* amorphous InGaZnO4 quenched at 3 K/ps, O atom (neighbours Ga at 1.90 Å (which has 4 O), Ga at 1.98 Å (5 O), In at 2.20 Å (5 O), In at 2.23 Å (5 O); 2.24 Å from the defect) at an O vacancy (charge +2; the missing O was bonded to 3 In; nearest metals In at 1.9 Å, In at 2.3 Å, In at 2.3 Å, Ga at 3.0 Å and Ga at 3.5 Å): LAK ΔSCF on r2SCAN geometries (remark: not checked against measurements; a learned potential made the glass; without the cell's charged background, about 0.2 eV higher per unit of positive charge) O 1s core-level binding energy shift relative to the O average in the defect-free film 0.88 eV